{"compound": "bare (111)-oriented rhodium surface", "system": "surface Rh atom (bonded to 9 Rh, and to Cl of the adsorbate; 0.1 Å above the adsorbate-free surface's top heavy atom; one of 4 alike) beside intact adsorbed Si2Cl6, coverage 1.01 per nm²", "method": "RPBE ΔSCF on r2SCAN+rVV10 geometries", "remark": "its lab check passed, but had no case like this; at best metastable, as a reacted form is lower", "Rh 3d5/2 BE (vs. EF, one-point calibration to experiment) [eV]": 306.89, "Rh 3d5/2 binding energy shift relative to the substrate peak [eV]": -0.33}